{"compound": "non-crystalline In–Ga–Zn oxide with [In]:[Ga]:[Zn] = 1:3:2", "system": "O atom (bonded to 1 In and 2 Ga; 2.75 Å from the defect) at an O vacancy (charge +2; the missing O was bonded to 1 In and 3 Ga; nearest metals Ga at 2.2 Å, In at 2.3 Å, Ga at 2.5 Å, Ga at 2.6 Å and Ga at 3.0 Å)", "method": "HSE06 on r²SCAN geometries", "remark": "such values missed their lab check; a learned potential made the glass", "quadrupole coupling C_Q of ¹⁷O [MHz]": 5.24}
{"compound": "amorphous InGaZnO₄ (a-InGaZnO₄)", "system": "O atom (bonded to 3 Ga; 2.70 Å from the defect) at an O vacancy holding one H (charge +1; as H on metal; the missing O was bonded to 1 In, 2 Ga and 1 Zn; nearest metals Ga at 1.9 Å, Zn at 2.1 Å, In at 2.3 Å, Ga at 2.5 Å and Ga at 2.9 Å)", "method": "LAK on r²SCAN geometries", "remark": "such values missed their lab check; a learned potential made the glass", "quadrupole coupling C_Q of ¹⁷O [MHz]": 5.21}
{"compound": "non-crystalline In–Ga–Zn oxide with [In]:[Ga]:[Zn] = 4:1:1", "system": "O atom (bonded to 2 In and 1 Ga; to 3 In and 1 Ga without the defect; 2.66 Å from the defect) at an O vacancy holding one H (charge -1; as H on metal; the missing O was bonded to 2 In, 1 Ga and 1 Zn; nearest metals Zn at 1.8 Å, In at 1.8 Å, Zn at 2.5 Å, In at 2.7 Å and In at 3.5 Å)", "method": "HSE06 on r²SCAN geometries", "remark": "such values missed their lab check; a learned potential made the glass; it may ionize in a larger cell; metals trap two of the electrons, and in HSE06 such forms are almost never as stable as charge +1", "quadrupole coupling C_Q of ¹⁷O [MHz]": 3.84}
{"compound": "non-crystalline In–Ga–Zn oxide with [In]:[Ga]:[Zn] = 1:3:6", "system": "O atom (bonded to 4 Zn; 3.62 Å from the defect) at interstitial H (charge -1; as a hydroxyl; nearest metals Zn at 2.4 Å, Zn at 2.4 Å, Zn at 2.6 Å, Zn at 2.7 Å and In at 2.7 Å)", "method": "r²SCAN", "remark": "such values missed their lab check; a learned potential made the glass; it may ionize in a larger cell; metals trap two of the electrons, and in HSE06 such forms are almost never as stable as charge +1; the sign means little, as η is near 1", "quadrupole coupling C_Q of ¹⁷O [MHz]": -1.28, "field-gradient asymmetry η": 0.95}
{"compound": "amorphous In-Ga-Zn oxide (In:Ga:Zn = 2:2:1)", "system": "O atom (bonded to 1 In, 2 Ga and 1 Zn; 3.07 Å from the defect) at interstitial H (charge -1; as H on metal; nearest metals Zn at 1.6 Å, In at 2.3 Å, In at 2.6 Å, Ga at 3.4 Å and In at 3.6 Å)", "method": "r²SCAN", "remark": "such values missed their lab check; a learned potential made the glass; usually not the lowest form at this charge", "quadrupole coupling C_Q of ¹⁷O [MHz]": 3.14, "field-gradient asymmetry η": 0.77}
{"compound": "indium zinc oxide (amorphous, 1 In per 2 Zn)", "system": "O atom (bonded to 1 In and 3 Zn; 3.58 Å from the defect) at interstitial H (charge +1; as a hydroxyl; nearest metals Zn at 2.5 Å, Zn at 2.6 Å, In at 2.6 Å, In at 2.6 Å and Zn at 2.8 Å)", "method": "HSE06 on r²SCAN geometries", "remark": "such values missed their lab check; a learned potential made the glass", "quadrupole coupling C_Q of ¹⁷O [MHz]": 1.99}
{"compound": "non-crystalline In–Ga–Zn oxide with [In]:[Ga]:[Zn] = 4:2:3", "system": "O atom (bonded to 3 In; 3.95 Å from the defect) at an O vacancy holding two H (charge +2; as one H on metal and a hydroxyl; the missing O was bonded to 4 In; nearest metals In at 2.1 Å, In at 2.3 Å, In at 2.6 Å, In at 2.6 Å and In at 3.3 Å)", "method": "r²SCAN", "remark": "such values missed their lab check; a learned potential made the glass", "quadrupole coupling C_Q of ¹⁷O [MHz]": 2.69, "field-gradient asymmetry η": 0.19}
{"compound": "amorphous In-Ga-Zn oxide (In:Ga:Zn = 1:1:2)", "system": "O atom (bonded to 1 In, 1 Ga and 1 Zn; 2.76 Å from the defect) at interstitial H (charge +1; as a hydroxyl; nearest metals Zn at 2.5 Å, Zn at 2.6 Å, In at 2.7 Å, In at 2.8 Å and Ga at 2.9 Å)", "method": "HSE06 on r²SCAN geometries", "remark": "such values missed their lab check; a learned potential made the glass; includes a lasting rearrangement of the glass", "quadrupole coupling C_Q of ¹⁷O [MHz]": 4.30}
{"compound": "amorphous In₂O₃ (a-In₂O₃)", "system": "O atom (bonded to 3 In; to 4 In without the defect; 2.81 Å from the defect) at an O vacancy holding two H (charge +2; as one H on metal and a hydroxyl; the missing O was bonded to 4 In; nearest metals In at 2.0 Å, In at 2.3 Å, In at 2.4 Å, In at 3.0 Å and In at 3.7 Å)", "method": "r²SCAN", "remark": "such values missed their lab check; a learned potential made the glass", "quadrupole coupling C_Q of ¹⁷O [MHz]": -3.35, "field-gradient asymmetry η": 0.39}
{"compound": "non-crystalline In–Ga–Zn oxide with [In]:[Ga]:[Zn] = 10:1:1", "system": "O atom (bonded to 3 In and 1 Zn; 2.83 Å from the defect) at an O vacancy (charge +2; the missing O was bonded to 2 In and 1 Zn; nearest metals In at 2.1 Å, Zn at 2.2 Å, In at 2.6 Å, In at 3.3 Å and In at 3.4 Å)", "method": "HSE06 on r²SCAN geometries", "remark": "such values missed their lab check; a learned potential made the glass", "quadrupole coupling C_Q of ¹⁷O [MHz]": 1.67}
{"compound": "amorphous In-Ga-Zn oxide (In:Ga:Zn = 1:1:4)", "system": "O atom (bonded to 1 Ga and 2 Zn; 3.63 Å from the defect) at an O vacancy (charge +2; the missing O was bonded to 1 In and 3 Zn; nearest metals In at 2.0 Å, Zn at 2.4 Å, Zn at 2.4 Å, Zn at 2.5 Å and Zn at 3.1 Å)", "method": "HSE06 on r²SCAN geometries", "remark": "such values missed their lab check; a learned potential made the glass", "quadrupole coupling C_Q of ¹⁷O [MHz]": 4.94}
{"compound": "gallium zinc oxide (amorphous, 2 Ga per 1 Zn)", "system": "O atom (bonded to 2 Ga and 1 Zn at 1.82 to 1.96 Å), pristine structure from quench run 2", "method": "r²SCAN", "remark": "such values missed their lab check; a learned potential made the glass", "quadrupole coupling C_Q of ¹⁷O [MHz]": 5.12, "field-gradient asymmetry η": 0.87}
{"compound": "amorphous In-Zn oxide (In:Zn = 1:3)", "system": "O atom (bonded to 2 In and 2 Zn; 2.67 Å from the defect) at an O vacancy (charge +2; the missing O was bonded to 4 In; nearest metals In at 2.2 Å, In at 2.5 Å, In at 2.6 Å, In at 2.6 Å and Zn at 2.9 Å)", "method": "r²SCAN", "remark": "such values missed their lab check; a learned potential made the glass", "quadrupole coupling C_Q of ¹⁷O [MHz]": 4.11, "field-gradient asymmetry η": 0.64}
{"compound": "amorphous In-Ga-Zn oxide (In:Ga:Zn = 5:1:3)", "system": "O atom (bonded to 2 In and 1 Zn; 2.59 Å from the defect) at interstitial H (charge +1; as a hydroxyl; nearest metals Zn at 2.3 Å, Zn at 2.6 Å, In at 2.6 Å, In at 2.6 Å and Ga at 2.8 Å)", "method": "r²SCAN", "remark": "such values missed their lab check; a learned potential made the glass", "quadrupole coupling C_Q of ¹⁷O [MHz]": 4.07, "field-gradient asymmetry η": 0.60}
{"compound": "non-crystalline In–Ga–Zn oxide with [In]:[Ga]:[Zn] = 2:1:1", "system": "O atom (bonded to 1 In, 1 Ga and 1 Zn at 1.82 to 2.08 Å) (the higher in coupling of 2 such), pristine structure from quench run 2", "method": "HSE06 on r²SCAN geometries", "remark": "such values missed their lab check; a learned potential made the glass", "quadrupole coupling C_Q of ¹⁷O [MHz]": 4.84}
{"compound": "indium gallium oxide (amorphous, 2 In per 1 Ga)", "system": "O atom (bonded to 3 In and 1 Ga; 2.87 Å from the defect) at an O vacancy (charge +2; the missing O was bonded to 3 In and 1 Ga; nearest metals Ga at 2.1 Å, In at 2.2 Å, In at 2.6 Å, In at 2.6 Å and Ga at 3.3 Å)", "method": "HSE06 on r²SCAN geometries", "remark": "such values missed their lab check; a learned potential made the glass", "quadrupole coupling C_Q of ¹⁷O [MHz]": -1.64}
{"compound": "gallium zinc oxide (amorphous, 5 Ga per 1 Zn)", "system": "O atom (bonded to 2 Ga and 1 Zn; 3.13 Å from the defect) at interstitial H (charge -1; as H on metal; nearest metals Ga at 1.5 Å, Ga at 2.0 Å, Ga at 3.2 Å, Zn at 3.3 Å and Ga at 3.6 Å)", "method": "LAK on r²SCAN geometries", "remark": "such values missed their lab check; a learned potential made the glass; usually not the lowest form at this charge; includes a lasting rearrangement of the glass", "quadrupole coupling C_Q of ¹⁷O [MHz]": 4.48}
{"compound": "indium gallium oxide (amorphous, 1 In per 2 Ga)", "system": "O atom (bonded to 2 In and 2 Ga; 3.21 Å from the defect) at interstitial H (charge -1; as a hydroxyl; nearest metals Ga at 2.3 Å, Ga at 2.5 Å, In at 2.7 Å, Ga at 2.9 Å and In at 3.1 Å)", "method": "HSE06 on r²SCAN geometries", "remark": "such values missed their lab check; a learned potential made the glass; metals trap two of the electrons, and in HSE06 such forms are almost never as stable as charge +1", "quadrupole coupling C_Q of ¹⁷O [MHz]": -1.35}
{"compound": "gallium zinc oxide (amorphous, 1 Ga per 5 Zn)", "system": "O atom (bonded to 1 Ga and 3 Zn; 2.83 Å from the defect) at an O vacancy (charge 0; the missing O was bonded to 1 Ga and 2 Zn; nearest metals Ga at 1.6 Å, Zn at 1.6 Å, Zn at 1.7 Å, Zn at 3.2 Å and Ga at 3.3 Å)", "method": "r²SCAN", "remark": "such values missed their lab check; a learned potential made the glass", "quadrupole coupling C_Q of ¹⁷O [MHz]": -1.72, "field-gradient asymmetry η": 0.66}
{"compound": "amorphous Ga₂O₃ (a-Ga₂O₃)", "system": "O atom (bonded to 3 Ga at 1.84 to 1.88 Å), pristine structure from quench run 1", "method": "HSE06 on r²SCAN geometries", "remark": "such values missed their lab check; a learned potential made the glass", "quadrupole coupling C_Q of ¹⁷O [MHz]": 6.45}
{"compound": "indium zinc oxide (amorphous, 1 In per 5 Zn)", "system": "O atom (bonded to 1 In and 3 Zn; 3.87 Å from the defect) at interstitial H (charge +1; as a hydroxyl; nearest metals Zn at 2.4 Å, Zn at 2.5 Å, Zn at 2.5 Å, Zn at 2.6 Å and Zn at 2.7 Å)", "method": "HSE06 on r²SCAN geometries", "remark": "such values missed their lab check; a learned potential made the glass; includes a lasting rearrangement of the glass", "quadrupole coupling C_Q of ¹⁷O [MHz]": -1.64}
{"compound": "amorphous In-Ga oxide (In:Ga = 3:1)", "system": "O atom (bonded to 3 In and 1 Ga at 1.82 to 2.41 Å), defect-free, quenched sample 3", "method": "LAK on r²SCAN geometries", "remark": "such values missed their lab check; a learned potential made the glass", "quadrupole coupling C_Q of ¹⁷O [MHz]": -2.69}
{"compound": "non-crystalline In–Ga–Zn oxide with [In]:[Ga]:[Zn] = 3:2:1", "system": "O atom (bonded to 1 In, 1 Ga and 1 Zn; to 2 In, 1 Ga and 1 Zn without the defect; 2.04 Å from the defect) at an O vacancy (charge +2; the missing O was bonded to 3 In and 1 Ga; nearest metals Ga at 2.1 Å, In at 2.3 Å, In at 2.4 Å, In at 2.8 Å and Zn at 2.9 Å)", "method": "r²SCAN", "remark": "such values missed their lab check; a learned potential made the glass; includes a lasting rearrangement of the glass", "quadrupole coupling C_Q of ¹⁷O [MHz]": 4.87, "field-gradient asymmetry η": 0.54}